Calculated properties

Task: estimate the r2SCAN result for SnBiBr (P3m1) (remark: doubtful).
Answer: electronic density of states near the Fermi level (within about 0.2 eV) 0.274 states/eV per atom

Q: What does SCAN give for WMoS2Se2 (P-6m2) (remark: doubtful: it includes the strain energy of another functional's geometry)?
A: The E_form is -0.75 eV atom⁻¹.